Task: estimate the r2SCAN+rVV10 result for an anatase cell of 8 TiO₂ units with 1 of its titanium atoms replaced by tin (-2% biaxially strained (101) film, Cm structure) (remark: not checked against measurements).
Answer: strain energy relative to the stress-free cell 25.0 meV per formula unit and mean in-plane stress (positive if tensile) -5.7 GPa

Task: estimate the DFT-LDA result for a rock-salt MgO supercell with 2 of its 16 Mg atoms replaced by Be (model: one quasi-random cell, film orientation: (001), biaxial strain: -2%, space group: P1) (remark: not checked against measurements).
Answer: strain energy relative to the stress-free cell 13.7 meV per formula unit and mean in-plane stress (positive if tensile) -6.5 GPa

Task: estimate the DFT (PBEsol) result for Al/F co-substituted rutile TiO₂ (1 Ti-site Al and 1 O-site F per 8 f.u.) (lowest-energy arrangement considered, +2% biaxial epitaxial strain, (110) film, SG P1) (remark: not checked against measurements).
Answer: strain energy relative to the stress-free cell 34.8 meV per formula unit and mean in-plane stress (positive if tensile) 7.9 GPa

Q: What does DFT-LDA give for the perovskite modification of CaHfO₃ (film orientation: (001), biaxial strain: -1%, SG: P21/m) (remark: not checked against measurements)?
A: The strain energy relative to the stress-free cell is 13.4 meV per formula unit and the mean in-plane stress (positive if tensile) is -3.6 GPa.